Task: estimate the DFT (r2SCAN) result for the (100) surface plane of LaMg$_{2}$Pd$_{2}$ (I4/mmm, No. 139) (thickness t = 8.2 Å).
Answer: calculated band gap 0.0 eV

Q: What does hybrid DFT (HSE06) give for the (100) surface plane of Ba$_{2}$CdSb$_{2}$ (Cmc2$_{1}$, No. 36) (thickness t = 9.7 Å)?
A: The calculated band gap is 1.1 eV.

Task: estimate the rev-vdW-DF2 result for the (11-20) surface of TiAuAl (P-6m2) (8.7 Å film).
Answer: calculated band gap 0.0 eV

Task: estimate the DFT (PBEsol) result for NiYZn$_{3}$ (P2$_{1}$/m, No. 11).
Answer: calculated band gap 0.0 eV

Task: estimate the BLYP result for the (100) surface plane of Si$_{4}$W$_{3}$ (I4/mmm, No. 139) (thickness t = 6.3 Å).
Answer: calculated band gap 0.0 eV

Q: What does hybrid DFT (HSE06) give for the (010) surface plane of LaO$_{2}$ (Amm2, No. 38) (thickness t = 5.6 Å)?
A: The calculated band gap is 4.0 eV.

Task: estimate the HSEsol result for the (11$\bar{2}$0) surface plane of Au$_{2}$CaMg (R$\bar{3}$m, No. 166) (thickness t = 4.7 Å).
Answer: calculated band gap 0.0 eV

Q: What does DFT (PBEsol) give for Co$_{2}$CuSc$_{4}$ (R$\bar{3}$m, No. 166)?
A: The calculated band gap is 0.0 eV.